Simulation summary

[a collision-limit estimate on ωB97M(2)//PBE0-D3(BJ)] gas-phase reaction Sr(thd)2 → Sr(thd) + thd, thd: 2,2,6,6-tetramethyl-3,5-heptanedionato (remark: not checked against measurements): maximum possible log10 k∞ at 200 °C, k∞ in s⁻¹ = -32.8, maximum possible log10 k∞ at 300 °C, k∞ in s⁻¹ = -23.3, maximum possible log10 k∞ at 400 °C, k∞ in s⁻¹ = -16.6
[a collision-limit estimate on ωB97M-V//PBE0-D3(BJ)] the gas-phase reaction FeCpI(CO)2 → FeI(CO)2 + Cp (remark: not checked against measurements; unsure, as CCSD(T) disagrees; a ground state's spin is unsure): maximum possible log10 k∞ at 200 °C, k∞ in s⁻¹ = -8.5, maximum possible log10 k∞ at 300 °C, k∞ in s⁻¹ = -3.2, maximum possible log10 k∞ at 400 °C, k∞ in s⁻¹ = 0.5
[a collision-limit estimate on CCSD(T)//PBE0-D3(BJ)] gas-phase reaction Ti(C5Me5)H3 → Ti(C5Me5)H2 + H (remark: not checked against measurements; a structure keeps a stray imaginary mode): maximum possible log10 k∞ at 200 °C, k∞ in s⁻¹ = -9.3, maximum possible log10 k∞ at 300 °C, k∞ in s⁻¹ = -4.5, maximum possible log10 k∞ at 400 °C, k∞ in s⁻¹ = -1.0
[a collision-limit estimate on PBE0-D3(BJ)] the gas-phase reaction [Ge(OH)2]2 → 2 Ge(OH)2 (remark: not checked against measurements): maximum possible log10 k∞ at 200 °C, k∞ in s⁻¹ = 8.5, maximum possible log10 k∞ at 300 °C, k∞ in s⁻¹ = 10.2, maximum possible log10 k∞ at 400 °C, k∞ in s⁻¹ = 11.4
[a collision-limit estimate on PBE0-D3(BJ)] gas-phase reaction Cu(thd) → Cu + thd, thd: 2,2,6,6-tetramethyl-3,5-heptanedionato (remark: not checked against measurements): maximum possible log10 k∞ at 200 °C, k∞ in s⁻¹ = -17.1, maximum possible log10 k∞ at 300 °C, k∞ in s⁻¹ = -10.9, maximum possible log10 k∞ at 400 °C, k∞ in s⁻¹ = -6.6
[a collision-limit estimate on PBE0-D3(BJ)] gas-phase reaction TiCl2(OiPr)2 → TiCl2(OiPr) + OiPr (remark: not checked against measurements): maximum possible log10 k∞ at 200 °C, k∞ in s⁻¹ = -22.2, maximum possible log10 k∞ at 300 °C, k∞ in s⁻¹ = -14.7, maximum possible log10 k∞ at 400 °C, k∞ in s⁻¹ = -9.5
[a collision-limit estimate on PBE0-D3(BJ)] gas-phase reaction YCl3(NHMe2) → YCl3 + HNMe2 (remark: not checked against measurements): maximum possible log10 k∞ at 200 °C, k∞ in s⁻¹ = 0.5, maximum possible log10 k∞ at 300 °C, k∞ in s⁻¹ = 3.6, maximum possible log10 k∞ at 400 °C, k∞ in s⁻¹ = 5.7
[a collision-limit estimate on ωB97M(2)//PBE0-D3(BJ)] the gas-phase reaction HfEtCl3 → HfCl3 + Et (remark: not checked against measurements): maximum possible log10 k∞ at 200 °C, k∞ in s⁻¹ = -14.9, maximum possible log10 k∞ at 300 °C, k∞ in s⁻¹ = -9.0, maximum possible log10 k∞ at 400 °C, k∞ in s⁻¹ = -4.9
[a collision-limit estimate on CCSD(T)//PBE0-D3(BJ)] gas-phase reaction BMe(OH)2 → BMe(OH) + OH (remark: not checked against measurements): maximum possible log10 k∞ at 200 °C, k∞ in s⁻¹ = -49.3, maximum possible log10 k∞ at 300 °C, k∞ in s⁻¹ = -37.5, maximum possible log10 k∞ at 400 °C, k∞ in s⁻¹ = -29.2
[a collision-limit estimate on CCSD(T)//PBE0-D3(BJ)] gas-phase reaction MoCl5(OtBu) → MoCl5 + OtBu (remark: not checked against measurements): maximum possible log10 k∞ at 200 °C, k∞ in s⁻¹ = -4.0, maximum possible log10 k∞ at 300 °C, k∞ in s⁻¹ = 0.2, maximum possible log10 k∞ at 400 °C, k∞ in s⁻¹ = 3.1
[a collision-limit estimate on r2SCAN-D4//PBE0-D3(BJ)] gas-phase reaction WOF4(PMe3) → WOF4 + PMe3 (remark: not checked against measurements): maximum possible log10 k∞ at 200 °C, k∞ in s⁻¹ = 7.1, maximum possible log10 k∞ at 300 °C, k∞ in s⁻¹ = 8.9, maximum possible log10 k∞ at 400 °C, k∞ in s⁻¹ = 10.1
[a collision-limit estimate on PBE0-D3(BJ)] gas-phase reaction SbEtCl2 → SbCl2 + Et (remark: not checked against measurements): maximum possible log10 k∞ at 200 °C, k∞ in s⁻¹ = -5.5, maximum possible log10 k∞ at 300 °C, k∞ in s⁻¹ = -1.1, maximum possible log10 k∞ at 400 °C, k∞ in s⁻¹ = 2.0
[a collision-limit estimate on PBE0-D3(BJ)] gas-phase reaction [FeI2]2 → 2 FeI2 (remark: not checked against measurements; a ground state's spin is unsure): maximum possible log10 k∞ at 200 °C, k∞ in s⁻¹ = 0.8, maximum possible log10 k∞ at 300 °C, k∞ in s⁻¹ = 3.9, maximum possible log10 k∞ at 400 °C, k∞ in s⁻¹ = 6.1
[a collision-limit estimate on PBE0-D3(BJ)] gas-phase reaction SbMe2(OiPr) → SbMe2 + OiPr (remark: not checked against measurements): maximum possible log10 k∞ at 200 °C, k∞ in s⁻¹ = -12.0, maximum possible log10 k∞ at 300 °C, k∞ in s⁻¹ = -6.5, maximum possible log10 k∞ at 400 °C, k∞ in s⁻¹ = -2.7
[a collision-limit estimate on ωB97M(2)//PBE0-D3(BJ)] gas-phase reaction ReO3Me → ReO3 + Me (remark: not checked against measurements): maximum possible log10 k∞ at 200 °C, k∞ in s⁻¹ = -19.0, maximum possible log10 k∞ at 300 °C, k∞ in s⁻¹ = -12.4, maximum possible log10 k∞ at 400 °C, k∞ in s⁻¹ = -7.9
[a collision-limit estimate on r2SCAN-D4//PBE0-D3(BJ)] gas-phase reaction NiCl2(cod) → NiCl(cod) + Cl, cod: 1,5-cyclooctadiene (remark: not checked against measurements; a ground state's spin is unsure): maximum possible log10 k∞ at 200 °C, k∞ in s⁻¹ = -11.1, maximum possible log10 k∞ at 300 °C, k∞ in s⁻¹ = -6.2, maximum possible log10 k∞ at 400 °C, k∞ in s⁻¹ = -2.8
[a collision-limit estimate on CCSD(T)//PBE0-D3(BJ)] gas-phase reaction AgCl(SMe2) → AgCl + Me2S (remark: not checked against measurements): maximum possible log10 k∞ at 200 °C, k∞ in s⁻¹ = 2.6, maximum possible log10 k∞ at 300 °C, k∞ in s⁻¹ = 5.2, maximum possible log10 k∞ at 400 °C, k∞ in s⁻¹ = 7.0
[a collision-limit estimate on r2SCAN-D4//PBE0-D3(BJ)] the gas-phase reaction NiCl2(cod) → NiCl2 + cod, cod: 1,5-cyclooctadiene (remark: not checked against measurements; a ground state's spin is unsure): maximum possible log10 k∞ at 200 °C, k∞ in s⁻¹ = 4.1, maximum possible log10 k∞ at 300 °C, k∞ in s⁻¹ = 6.5, maximum possible log10 k∞ at 400 °C, k∞ in s⁻¹ = 8.2
[a collision-limit estimate on CCSD(T)//PBE0-D3(BJ)] gas-phase reaction WF3 → WF2 + F (remark: not checked against measurements; spin-orbit coupling is treated only roughly; a ground state's spin is unsure): maximum possible log10 k∞ at 200 °C, k∞ in s⁻¹ = -41.7, maximum possible log10 k∞ at 300 °C, k∞ in s⁻¹ = -31.8, maximum possible log10 k∞ at 400 °C, k∞ in s⁻¹ = -24.8
[a collision-limit estimate on PBE0-D3(BJ)] gas-phase reaction LaCp3(AsH3) → LaCp3 + AsH3 (remark: not checked against measurements): maximum possible log10 k∞ at 200 °C, k∞ in s⁻¹ = 12.4
[a collision-limit estimate on r2SCAN-D4//PBE0-D3(BJ)] gas-phase reaction SnCl3(OEt) → SnCl3 + OEt (remark: not checked against measurements): maximum possible log10 k∞ at 200 °C, k∞ in s⁻¹ = -10.7, maximum possible log10 k∞ at 300 °C, k∞ in s⁻¹ = -5.4, maximum possible log10 k∞ at 400 °C, k∞ in s⁻¹ = -1.7
[a collision-limit estimate on ωB97M(2)//PBE0-D3(BJ)] the gas-phase reaction Ti(OH) → Ti + OH (remark: not checked against measurements; a ground state's spin is unsure): maximum possible log10 k∞ at 200 °C, k∞ in s⁻¹ = -31.6, maximum possible log10 k∞ at 300 °C, k∞ in s⁻¹ = -23.3, maximum possible log10 k∞ at 400 °C, k∞ in s⁻¹ = -17.5
[a collision-limit estimate on ωB97M-V//PBE0-D3(BJ)] gas-phase reaction SrBr2 → SrBr + Br (remark: not checked against measurements): maximum possible log10 k∞ at 200 °C, k∞ in s⁻¹ = -30.5, maximum possible log10 k∞ at 300 °C, k∞ in s⁻¹ = -22.5, maximum possible log10 k∞ at 400 °C, k∞ in s⁻¹ = -16.8
[a collision-limit estimate on ωB97M(2)//PBE0-D3(BJ)] gas-phase reaction WO2(OiPr)2 → WO2(OiPr) + OiPr (remark: not checked against measurements): maximum possible log10 k∞ at 200 °C, k∞ in s⁻¹ = -30.3, maximum possible log10 k∞ at 300 °C, k∞ in s⁻¹ = -21.4, maximum possible log10 k∞ at 400 °C, k∞ in s⁻¹ = -15.1